crystal & space group & system & method & remark & result \\
\hline
Ag-In-Ga compound AgInGa5 & P4/mmm & - & HSE06 & - & electronic density of states near the Fermi level (within about 0.4 eV) 0.325 states/eV per atom \\
zirconium tantalum selenide (Zr3TaSe8) & - & neutral Se vacancy (site 3 of 4) in a sheet, 36 atoms per supercell & HSE06 & - & electronic density of states near the Fermi level (within about 0.4 eV) 0.220 states/eV per atom \\
Pb4Se3 & C2/m & - & LDA & - & electronic density of states near the Fermi level (within about 0.4 eV) 0.359 states/eV per atom \\
Hf-In compound Hf3In & P6_3/mmc & - & HSE06 & - & electronic density of states near the Fermi level (within about 0.4 eV) 0.547 states/eV per atom \\
Ti5Ge3O & P6_3/mcm & - & LDA & - & electronic density of states near the Fermi level (within about 0.4 eV) 0.592 states/eV per atom \\
TiCu2Al & P4mm & neutral Ti vacancy (site 1 of 3), 48-atom cell & vdW-DF2 & - & electronic density of states near the Fermi level (within about 0.4 eV) 0.446 states/eV per atom \\
Ru-Pt-Ga compound RuPtGa2 & P4/mmm & neutral Ru antisite on the Ga site, 32 atoms per supercell & r2SCAN & doubtful: the average over energy may be far from the value at the Fermi level itself, and can even change the other way & electronic density of states near the Fermi level (within about 0.4 eV) 0.403 states/eV per atom \\
Y6SiTe3Se2 & C2/m & - & r2SCAN & - & electronic density of states near the Fermi level (within about 0.4 eV) 0.393 states/eV per atom \\
Ba6IrPt2 & R-3 & La substituting for Ba, 1 in 24 & HISS & - & electronic density of states near the Fermi level (within about 0.4 eV) 0.558 states/eV per atom \\
Ti-V-Cr compound TiV4Cr & C2/m & - & r2SCAN & - & electronic density of states near the Fermi level (within about 0.4 eV) 1.444 states/eV per atom \\
ZnSnCSe & I2_12_12_1 & - & TPSS & - & electronic density of states near the Fermi level (within about 0.4 eV) 0.057 states/eV per atom \\
ordered Sn0.125Ge0.75Si0.125 & Cm & neutral Ge vacancy (site 10 of 12), 48 atoms per supercell & PBEsol & doubtful: it relaxed to a cell whose proportions differ from the given one's by over 8% & electronic density of states near the Fermi level (within about 0.4 eV) 0.143 states/eV per atom \\
LaYSbTe & R3m & neutral Te vacancy, 28 atoms per supercell & PBEsol & - & electronic density of states near the Fermi level (within about 0.4 eV) 0.482 states/eV per atom \\
Ru-Pt-Ga compound Ru3PtGa4 & R-3m & Si replacing Ga (14-fold site), sublattice concentration 1/16 & GAM & - & electronic density of states near the Fermi level (within about 0.4 eV) 0.367 states/eV per atom \\
Au-Cu-Sn-Bi compound Au2Cu4Sn3Bi3 & P3m1 & - & rev-vdW-DF2 & - & electronic density of states near the Fermi level (within about 0.4 eV) 0.414 states/eV per atom \\
nickel cobalt germanide (NiCo2Ge2) & Pmma & - & r2SCAN & - & electronic density of states near the Fermi level (within about 0.4 eV) 0.638 states/eV per atom \\
ordered Hf1.5Zr0.5Rh & P4/mmm & - & LDA & - & electronic density of states near the Fermi level (within about 0.4 eV) 0.862 states/eV per atom \\
WTiMo2Se8 & Pmm2 & - & r2SCAN & - & electronic density of states near the Fermi level (within about 0.4 eV) 0.323 states/eV per atom \\
ordered CaPd2P0.5As1.5 & P-4m2 & - & optB88-vdW & - & electronic density of states near the Fermi level (within about 0.4 eV) 0.463 states/eV per atom \\
Cr-Mn-Ga compound Cr3MnGa2 & P4mm & neutral Cr antisite on the Mn site, 24 atoms per supercell & AM05 & - & electronic density of states near the Fermi level (within about 0.4 eV) 0.787 states/eV per atom \\
Mo-Al compound MoAl5 & P6_322 & Mn replacing Al (site 1 of 3), sublattice concentration 1/30 & LDA & - & electronic density of states near the Fermi level (within about 0.4 eV) 0.317 states/eV per atom; spin polarization near the Fermi level 11.75 %; net spin magnetic moment per cell 3.672 μB; maximum local spin moment 2.828 μB \\
calcium rhodium nickel boride (Ca2Rh4NiB4) & Fmmm & Hf replacing Ca, sublattice concentration 1/8 & r2SCAN & - & electronic density of states near the Fermi level (within about 0.4 eV) 0.224 states/eV per atom \\
alpha-MoB2 & P6/mmm & Se substituting for B, 12.5% Se & LDA & - & electronic density of states near the Fermi level (within about 0.4 eV) 0.339 states/eV per atom \\
W-Al compound WAl4 & P1 & Cu replacing Al (site 5 of 7), sublattice concentration 1/24 & AM05 & - & electronic density of states near the Fermi level (within about 0.4 eV) 0.342 states/eV per atom \\